First-principles data

Fm-3m K<sub>2</sub>Se(110)/F-43m BP(110) stack / r2SCAN+rVV10 / work of separation 0.71 J/m² / shortest distance across 2.18 Å / interface dipole -2.78 eV
R-3c LaAlO<sub>3</sub>(10-14)/Fm-3m CsH(110) stack / r2SCAN+rVV10 / work of separation 0.96 J/m² / shortest distance across 1.76 Å / interface dipole 2.98 eV
film of P-31m Ta<sub>2</sub>N(11-2-1) on R3m GeTe(11-20) / r2SCAN+rVV10 with HSE06 band edges (remark: this method failed a lab check: a barrier's change between two metals on one substrate) / electron barrier 0.58 eV
P6<sub>3</sub>/mmc Cd(0001)/P2<sub>1</sub>3 PdGa(100) stack / r2SCAN+rVV10 / work of separation 1.46 J/m² / shortest distance across 2.71 Å / contact potential -0.56 eV
Mo<sub>3</sub>Os/F-terminated diamond(110) stack / r2SCAN with HSE06 band edges (remark: this method failed its lab check) / electron barrier 0.38 eV / hole barrier 4.92 eV
interface of Al<sub>0.6875</sub>In<sub>0.3125</sub>N with Al<sub>0.8125</sub>In<sub>0.1875</sub>N (substrate: ZnO(0001)) / HSE06+SOC / electron barrier from the first layer into the second 0.519 eV / computed first layer's gap 2.947 eV / computed second layer's gap 3.665 eV
Fm-3m Co<sub>2</sub>MnSi(110)/R-3m NaHF<sub>2</sub>(01-12) stack / r2SCAN+rVV10 (remark: this method failed a lab check: work of separation) / work of separation 0.35 J/m²
vertical HfS<sub>2</sub>/TiNBr heterostructure of monolayers / HSE06 with r2SCAN's spin-orbit shift / computed lower sheet's gap 1.597 eV / computed upper sheet's gap 2.007 eV
film of Fm-3m VH<sub>2</sub>(111) on Pn-3m Cu<sub>2</sub>O(111) / r2SCAN+rVV10 with HSE06 band edges (remark: this method failed a lab check: a barrier's change between two metals on one substrate) / electron barrier 0.66 eV / hole barrier 1.29 eV
ZrO<sub>2</sub> with a crystalline W<sub>3</sub>Zr overlayer, with 2 O/nm² at the interface / r2SCAN (remark: a learned potential made the glass) / work function of the parted electrode 4.229 eV / unrelaxed work of separation 4.052 J/m²
P213 CoSi(110) on P6/mmm MgB2(10-11) / r2SCAN+rVV10 / work of separation 2.50 J/m² / shortest distance across 1.97 Å / contact potential 1.49 eV
Sc<sub>3</sub>CoC<sub>4</sub>/CdTe(001) stack / r2SCAN with HSE06 band edges (remark: this method failed its lab check) / electron barrier 0.20 eV / hole barrier 1.04 eV
Pmmn CrSBr(001) on Pna21 CdP2(010) / r2SCAN+rVV10 with HSE06 band edges / valence offset (film less substrate) -0.90 eV / conduction offset (film less substrate) -1.28 eV
Cm B<sub>4</sub>C(010)/P4/nmm BaHCl(001) stack / r2SCAN+rVV10 / work of separation 0.27 J/m² / shortest distance across 2.52 Å / interface dipole 0.17 eV
P-4m2 InGaAs2(112) [zincblende (110)] on F-43m AlAs(110) / r2SCAN+rVV10 with HSE06 band edges (remark: not checked against measurements) / valence offset (film less substrate) 0.74 eV / conduction offset (film less substrate) -0.68 eV
Tl(0001) on an O-terminated PtCoO<sub>2</sub>(01−11) substrate / r2SCAN+rVV10 / work of separation 1.68 J/m² / work of adhesion (at most twice the metal's surface energy) 0.94 J/m² / contact angle 0 degrees / spacing 1.42 Å